Simulation summary

HSE gives scheelite WCaO4 (P = 12 GPa) a softest optical mode frequency at q = 0 (negative if unstable) of 77.18 cm^-1. HSE predicts that LiAgAl2S4 [I-4] (on the lattice of LiAgAl2Se4) has a softest optical mode frequency at q = 0 (negative if unstable) of 52.59 cm^-1. r²SCAN predicts that AlSc2N3 [Immm] (uniaxially strained by -0.5% along [001]) has a softest optical mode frequency at q = 0 (negative if unstable) of -58.33 cm^-1. PET-OMat-S (machine-learned potential) gives Mo6Ta2Ti [P-31m] a softest optical mode frequency at q = 0 (negative if unstable) of 109.5 cm^-1.